{"compound": "tetragonal Cd2GeSiP4", "space_group": "I-4, no. 82", "method": "HSE06+D3", "volume per atom [Å³ per atom]": 21}